Computed values

| Formula | Symmetry | Case | Method | Remark | Calculated E_gap [eV] |
|---|---|---|---|---|---|
| trigonal AlAsIn2Sb2 | P3m1 | +1% (0001) biaxial strain | DFT (PBEsol) | - | 0.00 |
| Ga3AlP3Sb | Pmm2 | - | HSE06 hybrid DFT | - | 1.47 |
| InGa2Al3N6 | Cm | at 8 GPa | HSE06@PBE | - | 3.40 |
| monoclinic HfPt3Te8 | C2/m | - | HSE06 hybrid DFT | - | 0.00 |
| Ga3AlAsP2Sb | Amm2 | - | DFT-LDA | - | 0.39 |
| SrPbH4 | P4/nmm | - | PBEsol+D3(BJ) | - | 0.56 |
| orthorhombic AsCaCdI | Pmm2 | - | DFT (PBE) | - | 1.11 |
| rhombohedral CrPd3 | R-3m | - | DFT (PBE) | not the ground state | 0.00 |